First-principles data

crystal & space group & system & theory & remark & harmonic mean of the directional hole effective masses [mₑ] & experimental value \\
\hline
chalcopyrite LiGaTe2 & I-42d & - & PBEsol+D3 & - & 0.312 & - \\
CaMgNH & I-4m2 & - & mBJ & - & 1.076 & - \\
rock-salt PbSe & Fm-3m & - & PBE & - & 0.131 & hole mass = 0.34 m_e (300 K) \\
Sr3ZrSn2O9 & Pmm2 & - & PBEsol & - & 1.681 & - \\
BaSrZr2O6 & Fm-3m & - & r2SCAN & doubtful & 1.272 & - \\
Sr2HfSnO6 & I4/m & - & optB88-vdW & doubtful & 2.442 & - \\
β-Y2Si2O7 & C2/m & - & PBE & doubtful & 2.587 & - \\
zinc-blende GeC & - & +3% biaxial strain parallel to (001), zero out-of-plane strain & GLLB-SC & - & 0.334 & - \\